bare Mo(110) slab, surface Mo atom (bonded to 10 Mo, and to 2 Cl of the adsorbate; 0.1 Å above the adsorbate-free surface's top heavy atom) beside the adsorbed product of the step MoCl3* → MoCl2* + Cl* (earlier: MoCl5 dissociates at its bond to Cl, then the fragment gives Cl to the face), θ = 0.89 nm⁻² | r2SCAN+rVV10 (remark: the product may have lower forms) | d$_{min}$(Mo–Mo) 2.70 Å | Mo-Mo bond length (max) 3.18 Å | minimum Mo–Cl bond distance to the adsorbed species 2.59 Å | longest Mo–Cl bond length to the adsorbate 2.62 Å